Simulation summary

## H₂Se adsorbed on hydroxylated α-quartz SiO₂(0001) with 9.7 geminal OH groups per nm², associative (non-dissociative) adsorption at 0.70 nm⁻²
HSE06-D3//r2SCAN+rVV10 results
remark: the same calculation in r2SCAN+rVV10 missed its lab check
E_slab+ads − E_slab − E_ads,free: -0.28 eV